Q: What does PET-OMat-S (machine-learned potential) give for Ti3Mn2Fe (P4/mmm) (+3% biaxial strain in the (001) plane, other dimensions held) (remark: without LO-TO splitting)?
A: The highest phonon wavenumber at q = 0 (without LO–TO splitting) is 298 cm-1.

Q: What does rev-vdW-DF2 give for B<sub>6</sub>Ge (#166) (remark: without LO-TO splitting)?
A: The highest phonon wavenumber at q = 0 (without LO–TO splitting) is 963 cm-1.